DFT results

When Ba2TiSnO6 [No. 123] (-1% (110) biaxial strain) is calculated with rigid-ion Morse (force field), the energy relative to the unstrained structure is 2.798 meV atom⁻¹ and the mean in-plane stress (negative in compression) is -3.392 GPa.

We ran PET-MAD-S 1.6 (machine-learned potential) on Pb2ZrTiO6 [Pmm2] (-1.2% biaxial strain in the (010) plane) and found that its energy relative to the unstrained structure is 2.536 meV atom⁻¹ and its mean in-plane stress (negative in compression) is -2.550 GPa.

When Ca2VN3 [No. 15] (+2.25% (001) biaxial strain) is calculated with GGA-PBEsol, the energy relative to the unstrained structure is 7.844 meV atom⁻¹ and the mean in-plane stress (negative in compression) is 3.911 GPa.

When Sr2TiRuO6 [I4/m] (+0.8% biaxial strain in the (001) plane) is calculated with GGA-PBEsol, the energy relative to the unstrained structure is 1.614 meV atom⁻¹.

When zinc blende Si0.5Ge0.5 [No. 216] (+1.2% (110) biaxial strain) is calculated with SCAN, the energy relative to the unstrained structure is 3.710 meV atom⁻¹ and the mean in-plane stress (negative in compression) is 2.324 GPa.

We ran r²SCAN on ordered CoGe0.5Si0.5 [No. 4] (-1.5% uniaxial strain parallel to [100]) and found that its energy relative to the unstrained structure is 2.156 meV atom⁻¹ and its uniaxial stress (tension positive) is -4.150 GPa.

We ran PBE+D3(BJ) on ordered Hg0.5Zn0.5S [No. 156] (+0.5% (10-10) biaxial strain) and found that its energy relative to the unstrained structure is 0.323 meV atom⁻¹ and its mean in-plane stress (negative in compression) is 0.436 GPa.

We ran r2SCAN+D3(BJ)-ATM on WS2 [P63/mmc] (+3% biaxial strain in the (0001) plane) and found that its energy relative to the unstrained structure is 29.83 meV atom⁻¹ and its mean in-plane stress (negative in compression) is 8.356 GPa.